DFT results

At the r²SCAN level, LaAg5Te4 [C2/m] shows a density ρ of 6.898 g/cm3, an avg. NN distance rNN of 2.838 angstrom, an a-axis length of 9.191 angstrom, a cell length b of 14.75 angstrom, a lattice constant c of 4.669 angstrom and a conventional unit-cell parameter β of 115.3 °.
At the r²SCAN level, CrTiSiC3 [P3m1] shows a density ρ of 3.932 g/cm3, an avg. NN distance rNN of 1.928 angstrom, an a-axis length of 3.166 angstrom, a lattice constant c of 7.975 angstrom and a mean bond length between the Cr site and its 4 nearest neighbours of 1.944 angstrom.
According to r²SCAN, AgCuIn2S4 [C2] has a density ρ of 4.816 g/cm3 and an avg. NN distance rNN of 2.388 angstrom.
According to GGA-PBEsol, Na3CaYTe4 [P-43m] has a density ρ of 3.492 g/cm3, an avg. NN distance rNN of 2.995 angstrom, an a-axis length of 6.958 angstrom and a mean bond length between the Te site and its 5 nearest neighbours of 3.024 angstrom.